Simulation summary

With r2SCAN meta-GGA, we obtain for Al on the Zn site (6-fold site) in Cu2ZnO4 (space group R3m, rhombohedral) (substituted fraction x = 1/4) (remark: doubtful) a substitution energy E_sub of -5.30 eV.

Calculations on Mo on the Ta site in Zr2TaWC4 (space group P2/m, monoclinic) (substituted fraction x = 1/4) with mBEEF (remark: doubtful: it includes the strain energy of another functional's geometry) yield a substitution energy E_sub of 1.50 eV.

With AM05, we obtain for Au substituting for Ag (site 2 of 2) in Ag3PSe4 (space group Pmn21) (1 in 12) (remark: doubtful: it includes the strain energy of another functional's geometry) a substitution energy E_sub of 0.28 eV.

With HSE06 hybrid DFT, we obtain for Ga on the Al site in BaMgPdAl (space group R3m, rhombohedral) (substituted fraction x = 1/8) (remark: doubtful: it includes the strain energy of another functional's geometry) a substitution energy E_sub of -0.22 eV.

Calculations on K on the Cs site in CsCaInBr6 (space group P312, trigonal) (substituted fraction x = 1/6) with HSE06 hybrid DFT yield a substitution energy E_sub of 0.33 eV.

With DFT-LDA, we obtain for Sn on the Ga site in CuGaW2O8 (space group C2/c, monoclinic) (substituted fraction x = 1/4) (remark: doubtful: it includes the strain energy of another functional's geometry) a substitution energy E_sub of 1.76 eV.

Calculations on Nb substituting for Cu in Au3Cu (space group Pm-3m) (1 in 8) with GGA-PBEsol yield a substitution energy E_sub of 0.59 eV.

Calculations on Ag on the Ca site in brownmillerite Ca2Al2O5 (substituted fraction x = 1/8) with AM05 (remark: doubtful: it includes the strain energy of another functional's geometry) yield a substitution energy E_sub of 7.12 eV.

Calculations on P substituting for As (site 3 of 3) in Al6As5Sb (space group P-4m2) (1 in 20) with PET-MAD-S 1.6 (machine-learned potential) yield a substitution energy E_sub of -0.17 eV.

Calculations on Al on the Si site (site 3 of 3) in ordered Ge2.5Si1.5C3 (space group Cm, monoclinic) (substituted fraction x = 1/9) with MACE-MPA-0 (machine-learned potential) yield a substitution energy E_sub of -1.01 eV.

With SevenNet-0 (machine-learned potential), we obtain for Nb on the Sn site in BeSnPAs (space group I212121, orthorhombic) (substituted fraction x = 1/8) a substitution energy E_sub of 0.38 eV.

Calculations on Cl on the Se site (site 3 of 4) in SiSe2 (space group P21/c, monoclinic) (substituted fraction x = 1/32) with MACE-MPA-0+D3(BJ) (machine-learned potential) yield a substitution energy E_sub of -0.14 eV.

With PET-OMat-S (machine-learned potential), we obtain for Zn on the Pt site (next to 4 Au and 8 Pt) in CrPt6Au (space group P4/mmm, tetragonal) (substituted fraction x = 1/24) a substitution energy E_sub of -0.90 eV.

Calculations on Zr on the vanadium site in Na3VF6 (space group P21/c, monoclinic) (substituted fraction x = 1/4) with r2SCAN meta-GGA yield a substitution energy E_sub of -2.20 eV.

With r2SCAN meta-GGA, we obtain for Sn on the Ga site (site 2 of 3) in Y2RuNi3Ga4 (space group P-4m2, tetragonal) (substituted fraction x = 1/16) a substitution energy E_sub of 0.38 eV.

Calculations on Sb on the Ge site (site 8 of 11) in ordered Ge0.6875Si0.3125 (space group Cm, monoclinic) (substituted fraction x = 1/33) with BEEF-vdW (remark: doubtful: it includes the strain energy of another functional's geometry) yield a substitution energy E_sub of 1.11 eV.